Computed values

When the As_Ge defect in rhombohedral MgGeTe2 [#166] is calculated with HSE06, the (1-/1+) level relative to the valence band maximum is 0.34 eV and the (1-/1+) level's depth below the conduction band minimum is 0.29 eV.
We ran r2SCAN on hole self-trapping in trigonal Ca2MgO3 [#164] and found that its energy gain upon self-trapping is 0.40 eV, its height of the level above the top of the valence band is 1.53 eV and its energy cost of the lattice distortion is 1.13 eV.
We ran HSE06 on the Li_Ga–In_Ga pair in β-Ga2O3 (remark: the host may rearrange around In_Ga–Li_Ga(+2); shallow levels aren't counted) and found that its highest stable charge state is 2 e.
When the tetragonal BaAg2GeS4(100) surface [#121] (terminated by 2 S, with BaAg2Ge beneath, from the bulk band edges) is calculated with r2SCAN, the VBM depth below vacuum is 5.13 eV.
When the cubic SrHfO3(100) surface [#221] (HfO2-terminated, with SrO beneath, from the bulk band edges) is calculated with r2SCAN, the VBM depth below vacuum is 5.24 eV.
We ran DD-RSH-CAM on the N_O defect in trigonal AgAsTeO6 [#163] and found that its (1-/0) level relative to the valence band maximum is 2.21 eV and its (1-/0) level's depth below the conduction band minimum is 1.61 eV.
We ran PBE0 on the Mg_Al–F_O pair in α-Al2O3 [#167] and found that its pairing energy (F_O¹⁺ + Mg_Al⁰ → (F_O-Mg_Al)¹⁺, positive if bound) is 0.38 eV, its pairing energy (F_O¹⁺ + Mg_Al¹⁻ → (F_O-Mg_Al)⁰, positive if bound) is 0.78 eV and its pairing energy (F_O¹⁻ + Mg_Al¹⁻ → (F_O-Mg_Al)²⁻, positive if bound) is -0.12 eV.
We ran r2SCAN on the monoclinic La5Ir2(100) surface [#15] (La-terminated, with Ir beneath) and found that its work function is 2.54 eV.
We ran r²SCAN with HSE06 band edges on the N_As defect in triclinic FeSi4As4 [#1] (lattice site 1a (0.76 0.66 0.57), growth environment most favourable for its incorporation) (remark: further charges may be stable) and found that its midgap formation energy is 2.51 eV.
When interstitial Mo in 3R-MoS2 [R3m] is calculated with DD-RSH-CAM, the zero-phonon energy for electron capture at a centre of charge +2 is 0.88 eV, the reorganization energy for electron capture by the q = +2 defect is 0.05 eV, the E_em (radiative e⁻ capture, initial charge +2) is 0.83 eV and the emission linewidth at room temperature for electron capture by the +2 charge state is 0.11 eV.
We ran r2SCAN on the Li_Mg–B_Mg pair in rock-salt MgO (remark: at or just beyond a band edge in HSE06) and found that its (2-/1-) level relative to the valence band maximum is 5.80 eV.
When the F_O defect in monoclinic Sr9Cu2Zn4O14 [#12] (Wyck. 4i, x/a = 0.08, y/b = 0, z/c = 0.59) is calculated with r²SCAN with HSE06 band edges, the number of singly occupied orbitals in the +1 charge state is 0.00, the number of singly occupied orbitals in the 0 charge state is 1 and the number of singly occupied orbitals in the -1 charge state is 0.00.